Simulation summary

V3Pd on 3C-SiC(001) by r²SCAN with HSE06 band edges (remark: this method failed its lab check) → ΦBn 0.21 eV, ΦBp 2.02 eV
triclinic HfZrO4(001)/α-Ta(100) stack by r²SCAN+rVV10 (remark: this method missed its lab check) → ion-clamped dielectric constant of the film perpendicular to its plane 4.52
TiGe2/β-Ga2O3(010) contact by r²SCAN with HSE06 band edges (remark: this method failed its lab check) → ΦBn 0.12 eV, ΦBp 4.07 eV
trigonal PtSe2(0001)/cubic HfRu(110) stack by r²SCAN+rVV10 → work of separation W_sep 2.10 J m⁻², shortest nearest-neighbour distance across the interface 2.41 Å, contact potential 0.43 eV
tetragonal Ga2Te5(100) with an orthorhombic SnS(100) overlayer by r²SCAN+rVV10 with HSE06 band edges → band offset VBM(SnS) − VBM(Ga2Te5) 1.09 eV, band offset CBM(SnS) − CBM(Ga2Te5) 0.83 eV
cubic LaZn(100)/orthorhombic Bi2TeO6(010) stack by r²SCAN+rVV10 → shortest nearest-neighbour distance across the interface 1.95 Å, interface dipole barrier -1.55 eV
cubic AlAs(110)/orthorhombic BiInO3(100) stack by r²SCAN+rVV10 → work of separation W_sep 1.85 J m⁻², shortest nearest-neighbour distance across the interface 1.77 Å, interface dipole barrier 0.20 eV
Mo(110) contact on 4H-SiC(0001) with Si replaced by Ge at the interface, impurity sheet density 1.22×10¹⁴ cm⁻² by HSE06 (remark: an idealized interface; the same calculation in r2SCAN failed its lab check on Si and Ge) → segregation energy from bulk 4H-SiC -0.37 eV, dopant-induced shift of the electron Schottky barrier 0.05 eV
NbRh/Ge(110) contact by r²SCAN with HSE06 band edges (remark: this method failed its lab check) → ΦBn 0.54 eV, ΦBp 0.11 eV
zircon-type TbVO4(110)/cuprite Cu2O(111) stack by r²SCAN+rVV10 → work of separation W_sep 1.24 J m⁻², shortest nearest-neighbour distance across the interface 1.84 Å, interface dipole barrier 0.16 eV
P63/mmc Tc(10-11) on Pnma GdScO3(110) by r²SCAN+rVV10 (remark: this method failed a lab check: work of separation) → work of separation W_sep 1.89 J m⁻²
SiO2(100) [P41212]/hexagonal Ru(10-11) stack by r²SCAN+rVV10 (remark: an idealized interface; this method failed its lab check) → reciprocal of the frozen-ion interface capacitance per unit area -2.1 m²/F, interface contribution to EOT (frozen ions) -0.7 Å